[DFT-PBE] Ba1 O6 Sr1 Ti2 [Pm, No. 6], (001) in-plane biaxial strain of +1.2%: d_max from Ba to its first coordination shell = 2.992 Å, out-of-plane strain normal to (001) = -1.679 %
[DFT-PBEsol] Ba1 O3 Pd1 Sr1 [Imm2, No. 44]: d_max from Ba to its first coordination shell = 2.799 Å
[DFT-PBE] Ba2 O9 Sr1 Ti3 [Pmm2, No. 25], under uniaxial strain of +2% in the [010] direction: d_max from Ba to its first coordination shell = 2.987 Å, strain averaged over the two transverse directions = -0.787 %
[DFT-PBEsol] Ba1 Cd2 S3 [Cmmm, No. 65]: d_max from Ba to its first coordination shell = 3.330 Å
[DFT-r2SCAN] Ba1 S2 Sn1 [P2_1/c, No. 14], under uniaxial strain of +1% in the [010] direction: d_max from Ba to its first coordination shell = 3.229 Å, strain averaged over the two transverse directions = -0.156 %
[DFT-r2SCAN] Ba2 O6 Sn1 Ti1 [Amm2, No. 38], under uniaxial strain of -1% in the [001] direction: d_max from Ba to its first coordination shell = 2.944 Å, strain averaged over the two transverse directions = 0.184 %
[DFT-PBE] Ba2 O6 Ti1 Zr1 [Amm2, No. 38], (100) in-plane biaxial strain of -2%: d_max from Ba to its first coordination shell = 3.024 Å, out-of-plane strain normal to (100) = 1.312 %
[DFT-PBEsol] Ba1 F4 Ni1 [Cmc2_1, No. 36], under uniaxial strain of -0.75% in the [100] direction: d_max from Ba to its first coordination shell = 2.775 Å, strain averaged over the two transverse directions = 0.329 %
[DFT-PBEsol] Ba1 O6 Pb1 Zr2 [Pmm2, No. 25]: d_max from Ba to its first coordination shell = 3.138 Å
[DFT-PBEsol] beta-K2SO4-type Ba2SiO4, (010) in-plane biaxial strain of +0.75%: d_max from Ba to its first coordination shell = 2.867 Å, out-of-plane strain normal to (010) = -0.582 %
[DFT-PBE] Ba1 O6 Ru2 Sr1 [Imm2, No. 44], (001) in-plane biaxial strain of -0.5%: d_max from Ba to its first coordination shell = 3.076 Å, out-of-plane strain normal to (001) = 0.422 %
[DFT-PBEsol] Ba1 C1 Co2 N1 [Fmmm, No. 69], (001) in-plane biaxial strain of +1.5%: d_max from Ba to its first coordination shell = 3.289 Å, out-of-plane strain normal to (001) = -1.077 %